Calculated properties

When a Ti_Hf-H_i pair in ferroelectric orthorhombic HfO2 (charge -2, spin 1/2, about C1 symmetry) is calculated with PBEsol on HSE06 geometries (remark: the electron may be partly the host's own), the sum of H atomic spin populations is 0.01 electrons, the sum of Hf atomic spin populations is 0.04 electrons, the sum of O atomic spin populations is 0.08 electrons and the sum of Ti atomic spin populations is 0.87 electrons.
We ran r²SCAN with a full core hole on an O atom (neighbours Ga at 1.91 Å (which has 5 O), Ga at 2.02 Å (5 O), In at 2.05 Å (6 O), In at 2.23 Å (6 O)) in amorphous InGaO_x (In/Ga = 1/5) (defect-free, quenched sample 3, 1 eV broadening, energy scale calibrated to ZnO's measured peak) (remark: not checked against measurements; a learned potential made the glass) and found that its O K-edge XANES peak height (absolute cross section, peak 1 of 3) is 1.07 Mb, its O K-edge XAS peak cross-section (peak 2 of 3) is 0.73 Mb and its O K-edge absorption cross section at the 3rd of 3 peaks is 0.90 Mb.
When aqueous-phase Si–As bond cleavage of SiF3–AsH2 by the OH⁻ anion (cluster model of Si doped with As) (3 further explicit waters, etchant at 1 mol/L, associative path) is calculated with LC-ωPBE-D3(BJ)/SMD//B3LYP-D4 (remark: this method missed its lab check; no saddle was found, so a constrained structure stands in for it), the free energy of TS1 (Si–O formation with H transfer) relative to the isolated reactants at 25 °C is 42.5 kJ/mol.
When the reaction NbCl5(C2H4)(g) + e⁻ → NbCl4(C2H4)⁺(g) + Cl⁻(g) + e⁻ is calculated with PBE0-D3(BJ)//ωB97X-D3(BJ) (remark: not checked against measurements), the thermodynamic threshold (T = 0 K) is 6.90 eV.
We ran HSE06 ΔSCF on an O atom (bonded to 2 Si at 1.61 to 1.65 Å with an angle of 145°; 4.0 Å from the defect's centre; 0.4 Å into the amorphous SiO2 from the interface) at interstitial O (charge 0; 2.0 Å into the Si from the interface) in a stack of SiO2 on (110)-oriented Si (remark: atoms' shifts narrowly missed their lab check; one small model of the interface) and found that its O 1s chemical shift from the average binding energy in the bulk-like region of the amorphous SiO2 in the absence of the defect is -0.91 eV.
We ran rev-vdW-DF2 on an antiparallel bilayer of H-WTe2 on HfS2 sliding from AbC AcA to AbC BaB stacking (sites lettered from the bottom, anions in capitals, strained to a common lattice) (remark: not checked against measurements; rough, as the gap is nearly or fully closed) and found that its change in the electrostatic potential step (top vacuum minus bottom vacuum) is -17.0 mV and its reversible 2D polarisation P_⊥ (half the absolute change in perpendicular dipole moment per unit area) is 0.075 pC/m.
We ran HISS on a Ge vacancy near the HfO2/Ge(001) interface (0.5 Å into the Ge from interface 1, the upper (001) face of Ge against HfO2, at a site bonded to 2 Ge + 2 O) (remark: one site in one model; shallow levels aren't counted; includes a wider rearrangement of the stack) and found that its charge state of lowest formation energy with E_F at the germanium valence band edge is 0.00 e and its q at E_F = E_CBM of Ge is -1 e.
We ran r²SCAN-D4/SMD//B3LYP-D4 on the aqueous scission of the silicon–oxygen bond in SiF3-OSiH3 (a molecular model for SiO2) by H3PO4 in the presence of H3O⁺ (3 further explicit waters, etchant at 1 mol/L, its parts already together, associative path) (remark: this method missed its lab check; the change with temperature is unreliable; rough, as its top isn't a saddle) and found that its log10 of the reaction rate per bond in 1/s from the Eyring equation at 80 °C with the preassociated etchant complex at 1 M is 2.9 and its log10 of the reaction rate per bond in 1/s from the Eyring equation at 160 °C with the preassociated etchant complex at 1 M is 2.9.
When an O vacancy near the interface of Al2O3 on As-terminated In0.5Ga0.5As(001) (5.2 Å into the amorphous Al2O3 from interface 1, the upper As-terminated (001) face of In0.5Ga0.5As against Al2O3, at a site bonded to 3 Al) is calculated with TASK (remark: one site in one model; a metastable level in HSE06; the same calculation in HSE06 missed its lab check), the thermodynamic charge transition level ε(+1/0) referenced to the In0.5Ga0.5As valence band maximum is 0.68 eV.
When a Zr atom (in C12H33N4Zr; bonded to 4 N, and to O of the surface) of reacted Zr(NEtMe)4 (turned into C12H33N4Zr (with H from the slab, on O)) on amorphous Al2O3 with a surface OH density of 7.2 nm⁻² (coverage 0.45 per nm²) is calculated with HSE06 ΔSCF on r²SCAN+rVV10 geometries (remark: not checked against measurements; one small patch, and a learned potential made the glass; the surface is metastable, as it has a lower form; other products may be lower; less sure for a transition metal in a compound), the core-level Zr 3d5/2 binding-energy shift (relative to Zr bonded to 4 N in gaseous Zr(NEtMe)4) is 0.62 eV.
When a Si_Zr-Y_Zr pair in monoclinic ZrO2 (P21/c) (charge 0, spin 1/2, about C1 symmetry, nucleus: Si with 4 O at 1.63 to 1.69 Å, part of the defect, 3.23 Å from the atom with the most spin) is calculated with HSE (remark: a lower, rearranged state exists), the net unpaired spin inside the atomic Voronoi polyhedron is -0.001 electrons.
When an O atom (neighbours Ga at 2.03 Å (which has 6 O), Ga at 2.03 Å (5 O), In at 2.21 Å (6 O), In at 2.21 Å (6 O)) in amorphous InGaO_x (In/Ga = 2/1) (defect-free, quenched sample 2, 1 eV broadening, energy scale calibrated to ZnO's measured peak) is calculated with r²SCAN with half a core hole (remark: not checked against measurements; a learned potential made the glass), the O K-edge XANES peak height (absolute cross section, peak 1 of 3) is 1.14 Mb, the O K-edge XAS peak cross-section (peak 2 of 3) is 1.06 Mb and the O K-edge absorption cross section at the 3rd of 3 peaks is 1.10 Mb.
We ran r²SCAN+rVV10 on a bilayer of GaSe-type GaInSe2 (Se-Ga-In-Se from the bottom) with its upper layer shifted 5/12 of the cell's long diagonal from AbbA AccA stacking (sites lettered from the bottom, anions in capitals, AbbA BaaB is at 1/3) (remark: not checked against measurements) and found that its relative stacking energy (reference: AbbA BaaB) is 8.55 meV per unit cell, its interlayer distance between facing atomic planes is 3.297 Å and its electrostatic potential jump from the vacuum below to the vacuum above is -487.4 mV.
We ran DD-PBE0 on HSE06 geometries on an Al_Si-N_O pair in hafnon (HfSiO4) (charge +1, spin 1/2, about C1 symmetry, nucleus: N with 1 O at 1.43 Å, 1 Al at 1.94 Å and 1 Hf at 2.15 Å, part of the defect and with the most spin) (remark: this charge is never the stable one) and found that its isotropic ¹⁴N hfcc is 38.1 MHz, its axial part b of the ¹⁴N hyperfine interaction (A∥ = a_iso + 2b) is 43.7 MHz, its ¹⁴N nuclear quadrupole coupling constant is -7.80 MHz and its net unpaired spin inside the atomic Voronoi polyhedron is 0.839 electrons.
We ran optB88-vdW//rev-vdW-DF2 on the elementary step Ni(CH2CHCH2)* + * → Ni(CH2CHCH)* + H* on Ni(111) (remark: the same calculation in rev-vdW-DF2 missed its lab check) and found that its forward activation barrier from the adsorbed reactant is 0.74 eV.
When SrF2 (Fm-3m) (fluorite-type structure, in shear on (001) along [100], other stresses relaxed) is calculated with r²SCAN, the lowest phonon frequency on a small supercell's q-grid at shear strain γ = 21% (zone-center acoustic modes omitted, negative for an unstable mode) is 1.87 THz and the lowest phonon frequency on a small supercell's q-grid at shear strain γ = 24.5% (zone-center acoustic modes omitted, negative for an unstable mode) is 1.05 THz.
We ran r²SCAN on an O-vacancy–2H complex near the interface of a HfO2 overlayer on Si(001) (6.5 Å into the amorphous HfO2 from interface 1, the upper (001) face of Si against HfO2) (remark: one site in one model; a lower structure may be missing; not checked against measurements) and found that its total energy gain from adding 2 free H atoms, charge state +2 throughout is 5.56 eV, its binding energy of 2 H atoms with respect to free atoms, positive for bound, Fermi level at the Si valence-band edge is 5.56 eV and its binding energy relative to 2 free H atoms (positive if bound), Fermi level at mid-gap of Si is 5.56 eV.
When an interstitial O atom just below the stepped (211) surface of iridium (the most weakly bound atom of an adsorbed layer of 15.1 O atoms/nm² (11 per cell), with the others left on the surface, most stable site 2.15 to 4.3 Å deep) is calculated with rev-vdW-DF2 (remark: this method missed its lab check on pure metals), the energy relative to adsorbed O is 2.07 eV.
When the recoil ejection of MoCl from the surface of Cl-modified Mo(100) (1.3 Cl nm⁻² added to the bare surface) (kick along the outward normal to the group MoCl as a whole with ligands that it shared with its neighbours, which has 9 Mo-Mo and 1 Cl-Mo bonds to the surface and whose Mo lies 2.11 Å below the highest atom, 0.79 nm² cell at 0 K) is calculated with RPBE on r²SCAN geometries (remark: the same calculation in r2SCAN missed its lab check on differences between elements' cohesive energies), the rigid separation energy of neutral MoCl from the surface (no atoms relaxed) is 6.95 eV.
When a Zn atom (with a share of the trapped electrons; neighbours O at 1.97, 2.00 and 2.09 Å; nearest metal Zn at 2.57 Å; 1.78 Å from the defect) at an O vacancy (charge 0; the missing O was bonded to 1 In and 3 Zn; nearest metals Zn at 1.6 Å, Zn at 1.8 Å, Zn at 1.8 Å, In at 2.6 Å and Zn at 3.1 Å) in amorphous In-Zn oxide (In:Zn = 1:3) is calculated with HSE06 on r²SCAN geometries (remark: such values missed their lab check; a learned potential made the glass), the zinc-67 quadrupolar coupling C_Q is 13.9 MHz and the asymmetry η_Q of the quadrupole coupling tensor is 0.26.
When an O atom (of a hydroxyl; neighbours In at 2.16 Å (which has 6 O), In at 2.20 Å (6 O), In at 2.36 Å (6 O); H at 0.975 Å; 0.98 Å from the defect) at interstitial H (charge +1; as a hydroxyl; nearest metals In at 2.5 Å, Zn at 2.6 Å, In at 2.6 Å, Zn at 2.7 Å and Zn at 2.8 Å) in amorphous phase of In-Ga-Zn-O with 2:1:3 cation stoichiometry is calculated with LAK on r²SCAN geometries (remark: such values missed their lab check; a learned potential made the glass), the C_Q(¹⁷O) is -6.35 MHz and the asymmetry η_Q of the quadrupole coupling tensor is 0.56.
We ran RPBE on diffusion of the interstitial H along the coincidence interface of Si-terminated CoSi2(111) with Ru(0001) (matched at 7:13 surface cells, rotated by 5.2°, Ru strained by 2% and 2%) (remark: the same calculation in r2SCAN missed its lab check; an idealized interface) and found that its segregation energy relative to the same defect in bulk CoSi2 (negative = favourable) is -0.74 eV.
We ran PBE0-D3(BJ)/SMD//B3LYP-D4 on the aqueous cleavage of the Si-O bond of Si(NH2)3-OSiH3 (a cluster model of silicon oxynitride) by OH⁻ with N(CH3)4⁺ (3 further explicit waters, etchant at 1 mol/L, its parts already together, associative path) (remark: this method missed its lab check; the change with temperature is unreliable) and found that its log10 of the reaction rate per bond in 1/s from the Eyring equation at 80 °C with the preassociated etchant complex at 1 M is 2.5.
When the reaction CdCl* + F* + SiCl4(g) → CdCl2* + SiFCl3(g) at a top Cd atom (originally bonded to 7 F) on (111) CdF2 (1.50 nm² cell) is calculated with RPBE//r²SCAN+rVV10 (remark: not checked against measurements), the ΔE of ligand uptake is -0.94 eV.
We ran r²SCAN+rVV10 on a shorted capacitor of polar (Pca21) Hf0.5Zr0.5O2 (001) between Ti-ended TiN(111) electrodes (8 cation planes thick, ordered alloy, rock-salt TiN strained to fit the film, abrupt single-domain model, polarization counted from cubic fluorite, with 1/2 O added for each outermost cation at its top interface, at the bottom electrode) (remark: this method missed its lab check; includes any change in the interface's bonding) and found that its effective screening length of the metal–ferroelectric interface is 0.042 Å.
We ran HSE on a Ga_Hf-V_O pair in ordered Hf0.5Zr0.5O2 (Pc) (polar orthorhombic phase, Hf and Zr in alternate (001) planes, charge 0, spin 1/2, on the O site with 2 Hf and 1 Zr at a mean 2.11 Å, about C1 symmetry, nucleus: O with 2 Zr at 2.09 to 2.21 Å, 1 Hf at 2.19 Å and 1 Ga at 2.27 Å, 2.27 Å from the atom with the most spin) (remark: this charge is never the stable one) and found that its ¹⁷O isotropic hyperfine coupling constant is -12.3 MHz, its A_dip(¹⁷O) (A∥ = A_iso + 2A_dip) is -2.17 MHz, its ¹⁷O nuclear quadrupole coupling e²Qq/h is -1.66 MHz, its asymmetry of the EFG tensor is 0.04, its net unpaired spin inside the atomic Voronoi polyhedron is 0.017 electrons and its local s-channel spin population (PAW-sphere projection) is 0.001 electrons.
We ran HSE on a S_O-Sn_Si pair in alpha-quartz SiO2 (charge +1, spin 1/2, about C1 symmetry, nucleus: O with 2 Si at 1.62 Å, 3.3 Å from the atom with the most spin) and found that its ¹⁷O principal hyperfine coupling constant (smallest in magnitude) is -3.97 MHz, its principal component of A(¹⁷O) with the second-largest magnitude is -4.00 MHz, its largest-magnitude principal value of the ¹⁷O hyperfine tensor is -10.3 MHz and its core contribution to the ¹⁷O Fermi contact term is 1.45 MHz.
We ran r²SCAN on an O atom (of a hydroxyl; neighbours Ga at 2.00 Å (which has 5 O), In at 2.13 Å (5 O), In at 2.47 Å (5 O); H at 1.000 Å; 1.0 Å from the defect) at interstitial H (charge +1; as a hydroxyl; nearest metals Zn at 2.5 Å, Ga at 2.5 Å, Zn at 2.5 Å, In at 2.7 Å and In at 2.7 Å) in amorphous phase of In-Ga-Zn-O with 2:1:2 cation stoichiometry (remark: not checked against measurements; a learned potential made the glass; includes a lasting rearrangement of the glass; without the cell's charged background, about 0.2 eV higher per unit of positive charge; with the core hole its sign may differ) and found that its initial-state O 1s core-level shift (CLS) from the mean O binding energy in the defect-free film is 0.43 eV and its ΔE_B(O 1s, initial state) with respect to the same site in the defect-free cell is 0.81 eV.
We ran r²SCAN ΔSCF on Rh_C in diamond (C) (charge +1, atom: C with 3 C at 1.50 to 1.51 Å and 1 Rh at 1.82 Å, 1.8 Å from the defect) (remark: such values missed their lab check; one k-point can split like atoms by about 0.3 eV) and found that its C 1s binding energy shift with respect to the pristine bulk is 0.29 eV, its initial-state contribution to the C 1s core-level shift relative to the perfect crystal is 0.73 eV and its screening contribution to the C 1s binding-energy shift with respect to the pristine crystal is -0.44 eV.
When a Zn atom (bonded to 4 O; 2.44 Å from the defect) at interstitial H (charge +1; as a hydroxyl; nearest metals Zn at 2.4 Å, Zn at 2.4 Å, Zn at 2.6 Å, Ga at 2.7 Å and Zn at 2.7 Å) in amorphous GaZnO_x (Ga/Zn = 1/1) is calculated with LAK on r²SCAN geometries (remark: such values missed their lab check; a learned potential made the glass; includes a lasting rearrangement of the glass), the zinc-67 quadrupolar coupling C_Q is 16.7 MHz.
We ran optB86b-vdW on a bilayer of α-In2Se3-type In2S3 (fourfold side down) on α-In2Se3-type In2S3 (fourfold side up) in AcBbA AbBcA stacking (under a vertical pressure of 2 GPa, sites lettered from the bottom, anions in capitals) (remark: not checked against measurements; a layer's own planes slip at some shifts, so it may keep its form only by symmetry) and found that its energy (enthalpy) relative to AcBbA BcCaB stacking is 211.47 meV per unit cell and its interlayer distance between facing atomic planes is 3.396 Å.
When an O atom (bonded to 3 In at 2.10 to 2.16 Å) in amorphous InGaO_x (In/Ga = 1/2) (defect-free, quenched sample 5) is calculated with r²SCAN (remark: such values missed their lab check; a learned potential made the glass), the C_Q(¹⁷O) is 5.25 MHz and the asymmetry η_Q of the quadrupole coupling tensor is 0.22.